Computed values

r²SCAN+rVV10 gives Eu2CuGaSn2 (space group P3m1) a crystal density of 7.62 g cm⁻³, an E_coh per atom of 3.75 eV/atom and a DOS at the Fermi level of 0.28 per eV per atom.